DFT results

## Bi adatom on Al(100)
r2SCAN+rVV10 results
distance to the nearest Al atom (at its lowest site): 2.87 Å
height above the clean surface's outermost atom (at its lowest site): 1.95 Å
magnitude of its Hirshfeld spin moment (at its lowest site): 0.00 μB

## Cl/NiAl(110) (single adatom, bare surface)
r2SCAN+rVV10 results
distance to the nearest Al atom (at the easiest hop's saddle): 2.33 Å
height above the clean surface's outermost atom (at the easiest hop's saddle): 1.89 Å
Bader charge (at the easiest hop's saddle): -0.75 e
magnitude of its Hirshfeld spin moment (at the easiest hop's saddle): 0.00 μB